DFT results

| Formula | Space group | System | Method | Remark | Electron-wind parameter K = ρZ_wind for I ∥ jump vector, counted negative when the wind drives the atom along the electron flow [μΩ cm] |
|---|---|---|---|---|---|
| Rh | Fm-3m | jump of one solute Sn atom into a neighboring Rh vacancy, 2.69 Å jump with fractional vector 0, 0.5, 0.5 | LAK + a wind-force scattering model | the same calculation in r2SCAN missed its lab check; its sign is often wrong in transition metals | 63 |
| niobium | Im3̄m, No. 229 | migration of a substitutional Sn impurity atom into a neighboring V_Nb, jump vector (0.5, 0.5, 0.5) in fractional coordinates, jump length 2.86 Å | r2SCAN + a wind-force scattering model | this method missed its lab check; its sign is often wrong in transition metals | 82 |
| copper | Fm3̄m, No. 225 | migration of a substitutional Pd impurity atom into a neighboring V_Cu, jump vector (0, 0.5, 0.5) in fractional coordinates, jump length 2.53 Å | PBEsol + a wind-force scattering model | the same calculation in r2SCAN missed its lab check | -126 |
| silver | Fm3̄m, No. 225 | migration of a substitutional Hf impurity atom into a neighboring V_Ag, jump vector (0, 0.5, 0.5) in fractional coordinates, jump length 2.9 Å | PBEsol + a wind-force scattering model | the same calculation in r2SCAN missed its lab check | -439 |
| aluminum | Fm3̄m, No. 225 | migration of a substitutional Nb impurity atom into a neighboring V_Al, jump vector (0, 0.5, 0.5) in fractional coordinates, jump length 2.83 Å | LAK + a wind-force scattering model | the same calculation in r2SCAN missed its lab check | -1215 |
| iridium | Fm3̄m, No. 225 | migration of a substitutional Hf impurity atom into a neighboring V_Ir, jump vector (0, 0.5, 0.5) in fractional coordinates, jump length 2.72 Å | RPBE + a wind-force scattering model | the same calculation in r2SCAN missed its lab check; its sign is often wrong in transition metals | 82 |
| tantalum | Im3̄m, No. 229 | migration of a substitutional Mg impurity atom into a neighboring V_Ta, jump vector (0.5, 0.5, 0.5) in fractional coordinates, jump length 2.86 Å | PBEsol + a wind-force scattering model | the same calculation in r2SCAN missed its lab check; its sign is often wrong in transition metals | 57 |
| ruthenium aluminide | Pm3̄m, No. 221 | vacancy-mediated Ru self-diffusion jump, jump vector (1, 0, 0) in fractional coordinates, jump length 2.98 Å | RPBE + a wind-force scattering model | the same calculation in r2SCAN missed its lab check; its sign is often wrong in transition metals | -140 |